Calculated properties

BaMn2PSb (space group I4mm), spins alternating (110) planes | MVS | net moment 0.01 μB/atom
Co2GeNi (space group P4/mmm) | hybrid DFT (HSE06) | net moment 1.09 μB/atom
iron carbodiimide (space group P-6m2) | HSEsol | net moment 0.00 μB/atom
Au5Mo (space group Cmmm) | optB86b-vdW (remark: not the ground state) | net moment 0.35 μB/atom
CuMn5 (space group Cmmm) | DFT (PBEsol) | net moment 0.00 μB/atom
Al2C3Cr5 (space group R-3m) | DFT (r2SCAN) | net moment 0.91 μB/atom
Mn2Fe3Tl4 (space group P-3m1), at 12 GPa | PBEsol+SOC | net moment 1.48 μB/atom
Ge6Pt6Ti (space group P6/mmm) | WC | net moment 0.08 μB/atom
Rb5FeP2 (space group P63/mmc) | DFT (PBE) | net moment 0.40 μB/atom
V2Sn2S7Se (space group P3m1) | r2SCAN+rVV10 | net moment 0.17 μB/atom
Co4ReTi (space group F-43m) | DFT (r2SCAN) | net moment 1.20 μB/atom
Co3GeSi (space group Cmcm), spins ferromagnetic | WC | net moment 0.23 μB/atom
Mn2NbO6 (space group C2/m) | rVV10 | net moment 0.57 μB/atom
Co3Fe5Ti (space group Imm2) | DFT (PBEsol) (remark: doubtful) | net moment 1.76 μB/atom
NaPrRuH6 (space group F-43m) | DFT (r2SCAN) | net moment 0.22 μB/atom
F6Li2MoNa (space group R-3) | DSH | net moment 0.30 μB/atom